Computed values

DFT (r2SCAN) predicts that Fe3Rh2Ga in P-3m1 has a volume per atom of 12.9 Å³/atom.
DFT (r2SCAN) predicts that Cs₂Pd₃Se₄ in Fmmm, orthorhombic has a volume per atom of 29.6 Å³/atom.
r2SCAN+U predicts that Ba₂Sr₂Ni₇GaV₈O₃₂ in P1, triclinic has a volume per atom of 12.0 Å³/atom.
DFT (r2SCAN) gives HfNb₂C₂ in P3̄m1, trigonal a volume per atom of 13.6 Å³/atom.